First-principles data

Within Boltzmann transport with scattering in proportion to the density of states (r2SCAN's bands fitted to HSE06's, with spin-orbit coupling), Bi3 In1 Se6 in R3m (temperature: 900, bands: hse06) is found to have a S (undoped, T = 900 K, τ⁻¹ ∝ DOS) of -189 μV K⁻¹. germanium telluride in Pnma (temperature: 900, bands: hse06) was studied in Boltzmann transport with scattering in proportion to the density of states (r2SCAN's bands fitted to HSE06's, with spin-orbit coupling), where its S (undoped, T = 900 K, τ⁻¹ ∝ DOS) equals -177 μV K⁻¹. Ca2 Cd1 Sb2 in Pnma (temperature: 900, bands: hse06) was studied in Boltzmann transport with scattering in proportion to the density of states (r2SCAN's bands fitted to HSE06's, with spin-orbit coupling), where its S (undoped, T = 900 K, τ⁻¹ ∝ DOS) equals 85 μV K⁻¹.